DFT results

According to r2SCAN on HSE06 geometries, a defect pair of an Ag dopant on a Zn site and a Na dopant on a Zn site (Ag_{Zn}–Na_{Zn}) in zincite (ZnO) (net charge -1, electron spin 1/2, roughly Cs local symmetry) (remark: sensitive to the k-mesh) has a total silver spin population of 0.37 electrons, a total sodium spin population of 0.00 electrons, a total oxygen spin population of 0.59 electrons and a total zinc spin population of 0.04 electrons. At the r2SCAN ΔSCF level, an O atom (neighbours Ga at 1.86 Å (which has 4 O), Ga at 1.92 Å (5 O), In at 2.03 Å (5 O); 2.39 Å from the defect) at interstitial H (charge -1; as H on metal; nearest metals Ga at 1.6 Å, Ga at 2.1 Å, In at 2.9 Å, Ga at 3.0 Å and Ga at 3.0 Å) in non-crystalline In-Ga oxide of metal composition In:Ga = 1:5 (remark: not checked against measurements; a learned potential made the glass; usually not the lowest form at this charge; without the cell's charged background, about 0.2 eV higher per unit of positive charge) shows an O 1s core-level shift (CLS) from the mean O binding energy in the pristine film of -0.46 eV.